TiNbCN in P3m1 by r2SCAN+rVV10 → E_f -1.2 eV atom⁻¹
strontium barium hafnium oxide SrBaHf2O6 in #123 by WC (remark: doubtful: it includes the strain energy of another functional's geometry) → E_f -3.6 eV atom⁻¹